When an O atom (bonded to 1 P at 1.61 Å and 1 Si at 1.62 Å with an angle of 143°; bonded to the added P; 4.2 Å into the amorphous SiO2 from the interface) at a Si dangling bond (backed by three O) with P in place of the Si (charge 0; 3.1 Å into the amorphous SiO2 from the interface) in a stack of (001)Si/SiO₂ structure is calculated with hybrid DFT (HSE06) (remark: one small model of the interface), the net charge on O from ground-state IAO population analysis is -0.88 e.

When an O atom (bonded to 2 In and 1 Ga; 2.56 Å from the defect) at an O vacancy holding two H (charge 0; as two H on metals; the missing O was bonded to 2 In and 2 Ga; nearest metals Ga at 1.8 Å, In at 2.1 Å, Ga at 2.4 Å, In at 2.5 Å and In at 3.6 Å) in amorphous InGaZnO4 (cooled at 270 K/ps) is calculated with LAK on r²SCAN geometries (remark: such values missed their lab check; a learned potential made the glass), the C_Q(¹⁷O) is 4.87 MHz.

When a bilayer of MoSSe (Se-Mo-S from the bottom) on MoSSe (S-Mo-Se from the bottom) in AbA CbC stacking (site order: bottom to top, uppercase = anion) is calculated with DFT (LDA) (remark: not checked against measurements), the E_VBM − E_vac (top side) is -6.132 eV and the E_CBM − E_vac (top side) is -4.748 eV.

We ran RPBE//rev-vdW-DF2 on O* on Ir(111) with 5.0 pre-adsorbed O* per nm² (1.61 nm² of surface per periodic cell) (remark: the same calculation in rev-vdW-DF2 missed its lab check on clean surfaces; the clean surface's cell may differ in width) and found that its adsorption energy penalty vs. the clean surface (positive = weaker binding) is 0.38 eV.

When the elementary step CH₃C(CH)CH₂* + * → CH₃C(C)CH₂* + H* on Al₃Ta(110) with Al termination is calculated with rev-vdW-DF2, the d(C–H) at the transition state for the bond being cleaved is 1.50 Å, the ν_imag of the transition state (magnitude, slab frozen) is 789 cm^-1, the q_Bader(ads) at the TS is -2.32 e and the ZPE difference between transition state and initial state is -0.17 eV.

We ran transition-state theory on rev-vdW-DF2//r²SCAN+rVV10 on HfCl4 adsorbed on a full inhibitor layer of pentanenitrile (bound by BuCN → C5H8N* + ½ H2; 2.7 per nm²), less one molecule per cell, on clean W(110) (1.48 nm² surface unit cell, gas-phase pressure of 10 Pa) (remark: not checked against measurements; with estimated vibrations) and found that its common logarithm of the fraction of sites occupied by the intact molecule at equilibrium at 250 °C, disregarding reactions is 0.0.

When an O self-interstitial complexed with H in an interstitial position in monoclinic HfO₂ (charge 0, spin 1/2, about C1 symmetry, nucleus: O with 1 O at 2.02 Å, 3 Hf at 2.18 to 2.19 Å and 1 H at 2.28 Å, with the most spin) is calculated with r²SCAN on HSE06 geometries (remark: this charge is never the stable one), the ¹⁷O quadrupole coupling constant is -9.34 MHz and the ∫(ρ↑ − ρ↓) dV over the atom's Voronoi cell is 0.641 electrons.

When SiCl4 adsorbed on Si(100)-(2×1), with one OH and one H on each dimer, and every OH on the same side of the row (coverage 0.85 per nm², intact) is calculated with RPBE-D3//r²SCAN+rVV10 (remark: not checked against measurements), the adsorption energy (negative if bound) is -0.35 eV.